DFT-r2SCAN gives aluminum substituted for titanium at the (131) twin boundary in C54-structured TiSi2 (substitutional on the Ti sublattice, 2.6 Å from the grain-boundary plane, coverage 1 atom per 0.73 nm², cell with a shortest and c longest) (remark: not checked against measurements) a segregation energy from a substitutional site in bulk TiSi2 (negative if bound) of -0.04 eV.